According to transition-state theory on rev-vdW-DF2//r2SCAN+rVV10, the reaction [C2H3O2]* + HfCp2Me2 → Me* + [C2H3O2]Hf(C5H5)2Me (HfCp2Me2 = bis(cyclopentadienyl)dimethylhafnium) at a full inhibitor layer of acetic acid (bound by AcOH + OH* → C2H3O2* + H2O; 3.4 per nm²), less one molecule per cell, on a-SiO2 (4.1 OH/nm²) (1.45 nm² cell, gas at 10 Pa) (remark: not checked against measurements; from a constrained structure, not a true saddle; one patch of a glass that a learned potential made; the slab has a lower form; the true top may be higher; with estimated vibrations) has a log10 of the forward rate constant from the adsorbed state (s⁻¹) at 250 °C of -4.6.